SrPtGe (P213, No. 198); DFT (r2SCAN); SC transition temperature (mu star = 0.10): 0.00 K; SC transition temperature (mu star = 0.16): 0.00 K
Ba4Bi3 (I-43d); DFT (r2SCAN); SC transition temperature (mu star = 0.10): 0.40 K; SC transition temperature (mu star = 0.16): 0.00 K
Y2RuIrIn (Imm2, No. 44); PBEsol + spin-orbit coupling; SC transition temperature (mu star = 0.10): 0.98 K; SC transition temperature (mu star = 0.16): 0.20 K
Sc4Ir7Si6 (Im-3m, No. 229); DFT (r2SCAN); SC transition temperature (mu star = 0.10): 0.00 K; SC transition temperature (mu star = 0.16): 0.00 K
LaPd2Si2 (I4/mmm, No. 139); DFT (r2SCAN); SC transition temperature (mu star = 0.10): 0.72 K; SC transition temperature (mu star = 0.16): 0.11 K
MnP-type MoAs; DFT (r2SCAN); SC transition temperature (mu star = 0.10): 2.2 K; SC transition temperature (mu star = 0.16): 0.64 K
L12 ZrIr3; DFT (r2SCAN); SC transition temperature (mu star = 0.10): 0.17 K; SC transition temperature (mu star = 0.16): 0.00 K
NiRhAs (P4/nmm, No. 129); DFT (r2SCAN); SC transition temperature (mu star = 0.10): 0.00 K; SC transition temperature (mu star = 0.16): 0.00 K